Calculated properties

We ran rev-vdW-DF2 on the reaction cyclo[CCCHCHCH]* → CHCHCCCH* on Co/Si-terminated CoSi(100) precovered with 16.2 Si per nm² (1.17 nm² cell) (remark: this method missed its lab check on clean surfaces' barriers; the surface itself rearranges; the layer rearranges into a lower form than its reference; an adsorbed state may be short-lived; the barrier may be far too high, as the path may not begin at the reactant's lowest pose; the layer is metastable) and found that its reverse activation barrier from the adsorbed product is 1.54 eV.